{"formula": "isolated slab with 8 metal-atom layers built from bulk P42/nmc ZrO₂ in the (112) orientation", "case": "HF adsorbed on both surfaces at 1 per 37 Å² each, indexed to lattice parameters 3.6, 3.6 and 5.2 Å", "xc": "one-shot HSE06 on r2SCAN+rVV10 orbitals and geometries", "remark": "this method missed its lab check; it may have no barrier to the lower form; sensitive to the arrangement of H; only metastable; the k-mesh can miss a band edge", "ionisation energy (from the bulk band edge, mean of both faces) [eV]": 9.37}
{"formula": "polar o-phase (Pca21) Hf₀.₅Zr₀.₅O₂ (101) film with 4 layers of metal ions and vacuum on both sides", "case": "polar axis: c, ordering: alternate Hf/Zr planes, supercell: 1×2, O²⁻ transferred from negative to positive face: 1 per 74 Å²", "xc": "r2SCAN+rVV10", "remark": "the same calculation in HSE06 missed its lab check; it may have no barrier to the lower form; only metastable; the k-mesh can miss a band edge", "ionisation energy (from the bulk band edge, polarization's positive face) [eV]": 6.72, "ionisation energy (from the bulk band edge, polarization's negative face) [eV]": 6.55}
{"formula": "free-standing (010) slab of monoclinic (P21/c) HfO₂ with 6 cation layers", "case": "under +1.5% biaxial strain, clean surfaces", "xc": "one-shot HSE06 on r2SCAN+rVV10 orbitals and geometries", "remark": "not checked against measurements; the k-mesh can miss a band edge", "ionisation energy (mean of both faces) [eV]": 8.96, "electron affinity (mean of both faces) [eV]": 3.40, "calculated band gap (counting any surface states) [eV]": 5.56}